Computed values

According to PBE, cubic Al3In (Pm-3m, no. 221) has a bulk modulus of 59 GPa.
According to PET-OMat-S (machine-learned potential), monoclinic Ge5STe4 (Cm, no. 8) has a bulk modulus of 29 GPa.
According to SevenNet-l3i5 (machine-learned potential), monoclinic YSc4Al2InN8 (Pm, no. 6) has a bulk modulus of 152 GPa.
At the PET-MAD-S 1.6 (machine-learned potential) level, rhombohedral In4AlP5 (R3m, no. 160) shows a bulk modulus of 67 GPa.
According to PET-OMAD-S (machine-learned potential), monoclinic HfTi3Si3Ge (Pm, no. 6) has a bulk modulus of 141 GPa.
At the PET-OMAD-S (machine-learned potential) level, In5Ga3Al2Sb10 (Pm) shows a bulk modulus of 44 GPa.
At the SevenNet-0+D3(BJ) (machine-learned potential) level, monoclinic InGaAl4N6 (Pm, no. 6) shows a bulk modulus of 192 GPa.
According to MACE-MPA-0 (machine-learned potential), rhombohedral Pb5S4Se (R-3m, no. 166) has a bulk modulus of 48 GPa.
According to PET-MAD-S 1.6 (machine-learned potential), monoclinic CdHgZn2S4 (Cm, no. 8) has a bulk modulus of 64 GPa.
According to PET-OMat-S (machine-learned potential), Fe2Co3Ni3 (P-4m2) has a bulk modulus of 175 GPa.
At the EAM (force field) level, Au (Fm-3m) shows a bulk modulus of 167 GPa. Measurements on it find a bulk modulus of 171 GPa (fcc, 298 K, from elastic constants).
According to PET-OMat-S (machine-learned potential), orthorhombic Zn3CdS2Se2 (Fmm2, no. 42) has a bulk modulus of 58 GPa.
At the rVV10 level, monoclinic Hg3BiSbS2Cl8 (Cm, no. 8) shows a bulk modulus of 30 GPa.
According to PBE, trigonal In2AsP (P3m1, no. 156) has a bulk modulus of 53 GPa.
At the EAM (force field) level, hexagonal Mg2Co (P6222, no. 180) (remark: doubtful: it relaxed to a cell whose proportions differ from the given one's by over 8%) shows a bulk modulus of 66 GPa.
At the rev-vdW-DF2 level, orthorhombic SnGeSeTe (Pmn21, no. 31) shows a bulk modulus of 28 GPa.
At the PET-OMAD-S (machine-learned potential) level, tetragonal RhAuPb4 (I422, no. 97) shows a bulk modulus of 74 GPa.
According to SevenNet-0 (machine-learned potential), CuIrO3 (R-3c) has a bulk modulus of 220 GPa.
At the PBEsol level, Si3Ge5 (P-43m) shows a bulk modulus of 78 GPa.
At the PET-OMat-S (machine-learned potential) level, monoclinic Ni3PdGe2Si2 (Pm, no. 6) shows a bulk modulus of 142 GPa.
According to PET-OMat-S (machine-learned potential), trigonal TaMoN2 (P-3m1, no. 164) has a bulk modulus of 341 GPa.
At the PET-OMAD-S (machine-learned potential) level, trigonal GeSi4C (P3m1, no. 156) shows a bulk modulus of 101 GPa.
At the MACE-MPA-0 (machine-learned potential) level, rhombohedral Na2TaNbO6 (R3, no. 146) shows a bulk modulus of 111 GPa.
At the PET-OMat-S (machine-learned potential) level, orthorhombic IrNiGeSi (Pmn21, no. 31) shows a bulk modulus of 165 GPa.
At the PET-MAD-S 1.6 (machine-learned potential) level, Y3SeS2 (Immm) shows a bulk modulus of 86 GPa.
At the MACE-MPA-0 (machine-learned potential) level, rhombohedral NaLiTa2O6 (R3, no. 146) shows a bulk modulus of 103 GPa.
At the SevenNet-l3i5 (machine-learned potential) level, monoclinic PdNiSi2 (P21/m, no. 11) shows a bulk modulus of 156 GPa.
At the MACE-MPA-0 (machine-learned potential) level, tetragonal InSn3 (I4/mmm, no. 139) (remark: doubtful: it relaxed to a cell whose proportions differ from the given one's by over 8%) shows a bulk modulus of 43 GPa.
At the PBEsol level, orthorhombic Al2Ga2SbAs3 (Cmm2, no. 35) shows a bulk modulus of 65 GPa.
According to PBEsol, rock-salt strontium monoselenide (Fm-3m, no. 225) has a bulk modulus of 45 GPa. As measured, it has a bulk modulus of 46.7 GPa (298 K, isothermal).
According to PBEsol, rhombohedral GeSi3C3Sn (R3m, no. 160) has a bulk modulus of 139 GPa.
At the rigid-ion Morse (force field) level, MgZn3O4 (P-43m) shows a bulk modulus of 143 GPa.